Computed values

With GGA-PBEsol, we obtain for the NiSi2Ti(001) surface (space group Pmmn) (9.7 Å thick film) an average DOS within approximately ±0.2 eV of the Fermi level of 0.668 states/eV per atom.
Calculations on BiSn (space group I-4m2) with r²SCAN yield an average DOS within approximately ±0.2 eV of the Fermi level of 0.516 states/eV per atom and a mean Fermi speed of 10.99 10⁵ m/s.